Task: estimate the r2SCAN-D4//ωB97X-D3(BJ) result for gaseous Mn(EtCp)(OH)⁻ (quintet, anion of: (ethylcyclopentadienyl)(hydroxo)manganese).
Answer: electronic energy of the septet relative to the quintet 0.16 eV